## gaseous BiI2⁻, triplet, anion of: bismuth diiodide
ωB97X-D3(BJ) results
distance from the bismuth centre to a ligand iodine atom: 2.988 Å
angle between two Bi–I bonds: 180 deg